Simulation summary

Task: estimate the r²SCAN with semicore states result for an O atom (bonded to 2 In, 1 Ga and 1 Zn at 1.86 to 2.19 Å) in amorphous InGaZnO_x (In/Ga/Zn molar ratio 4/1/1) (defect-free, melt-quenched sample 7) (remark: such values missed their lab check; a learned potential made the glass).
Answer: ¹⁷O quadrupolar coupling constant C_Q 2.81 MHz

Q: What does DFT-r2SCAN give for the indium vacancy complexed with interstitial hydrogen in Ga1 In1 O4 Zn1 (P2/m, no. 10) (cation-ordered model, 6-fold O-coordinated In site, mean neighbour distance 2.19 Å, spin moment 1 μB at charge -1 and 0 μB at charge -2) (remark: this method missed its lab check)?
A: The E(-/2-) - E_VBM is 0.46 eV and the E_CBM - E(-/2-) is 1.33 eV.

Q: What does LDA on r²SCAN+rVV10 geometries give for a short-circuited CoSi2(001)/Hf0.5Zr0.5O2(001)/CoSi2(001) capacitor with a ferroelectric Pca2_1 film and Si-terminated electrodes (monodomain ordered-alloy film 12 cation layers thick, fluorite-type CoSi2 strained into registry with it, atomically sharp interfaces, cubic fluorite taken as zero polarization) (remark: the same calculation in r2SCAN+rVV10 missed its lab check; the electrode is strained by up to 5.1%; includes any change in the interface's bonding)?
A: The electron barrier with polarization pointing away from the electrode minus that with it pointing toward the electrode is -0.04 eV.

Q: What does rev-vdW-DF2 give for CH group replacing one Se atom in a suspended 1T-HfSe2 monolayer (remark: a shallow level, mostly set by the cell's size; depends on the cell's size; such values missed their lab check)?
A: The E(0/-) - E_VBM is 0.18 eV, the E_CBM - E(0/-) is 0.39 eV and the (0/-1) charge transition level relative to the vacuum level is -5.52 eV.